Crystal & Case & Theory & Remark & Result \\
\hline
wurtzite ZnO with Mn on 4.17% of the cation sites & stress-free, one quasi-random Zn46Mn2O48 cell, single domain & HSE06 hybrid DFT & the same calculation in r2SCAN+rVV10 missed its lab check & piezoelectric modulus d33 10.2 pm/V; piezoelectric modulus d31 -5.0 pm/V; piezoelectric modulus d15 -10.3 pm/V; d33,f (clamped film, along c) 5.39 pm/V \\
Sc- and H-doped o-ZrO2 (Pca2₁), Sc on 3.12% of cation sites and H on 1.56% of anion sites & no applied stress, random alloy modelled by one Zr31ScO63H SQS, single-domain, axis convention: 1 the longest axis, 3 parallel to P on the fluorite-referenced branch & r²SCAN+rVV10 & not checked against measurements & piezoelectric modulus d33 -2.4 pm/V; piezoelectric modulus d31 -2.3 pm/V; piezoelectric modulus d32 -3.1 pm/V; piezoelectric modulus d15 -2.8 pm/V; piezoelectric modulus d24 8.0 pm/V; d33,f (clamped film, along c) -4.17 pm/V \\
polar orthorhombic (Pca21) Hf0.5Zr0.5O2 with Sr on 6.25% of the cation sites and W on 6.25% of the cation sites & no applied stress, random alloy modelled by one Hf14Zr14Sr2W2O64 SQS, single-domain, axis convention: 1 the longest axis, 3 parallel to P on the fluorite-referenced branch & r2SCAN meta-GGA & not checked against measurements & piezoelectric modulus d33 -2.5 pm/V; piezoelectric modulus d31 -9.2 pm/V; piezoelectric modulus d32 -2.0 pm/V; piezoelectric modulus d15 -5.7 pm/V; piezoelectric modulus d24 8.1 pm/V; d33,f (clamped film, along c) -5.21 pm/V \\
wurtzite Al0.67Sc0.33N with Mg on 2.08% of the cation sites and Si on 2.08% of the cation sites & stress-free, one quasi-random Al30Sc16SiMgN48 cell, single domain & r²SCAN+rVV10 & this method missed its lab check & piezoelectric modulus d33 22.4 pm/V; piezoelectric modulus d31 -8.1 pm/V; piezoelectric modulus d15 -2.4 pm/V; d33,f (clamped film, along c) 12.05 pm/V \\